DFT results

According to r²SCAN+rVV10, Cd2SnSiP4 (space group I-4) has an enthalpy of formation of -0.2 eV/atom.
At the DFT (r2SCAN) level, ScY$_7$O$_{12}$ (space group C2/c) shows an enthalpy of formation of -3.9 eV/atom.